Simulation summary

## quartz (SiO2) (P3221), complex formed by the hydrogen interstitial and oxygen-site nitrogen, net spin 1 μB at charge -1 and 0 μB at charge -2, in a metastable form at charge -2
DD-r²SCAN results
remark: one charge is never the lowest (negative U); the pair isn't bound at some charges; one vibration describes it poorly; such values missed their lab check
SHR in charge state -1, from the geometry of charge state -2: 24
effective phonon energy at charge -1, -1/-2 configuration coordinate: 103 meV
effective phonon energy at charge -2, -1/-2 configuration coordinate: 49 meV
FWHM at 0 K of the luminescence from hole capture by a centre of charge -2: 0.57 eV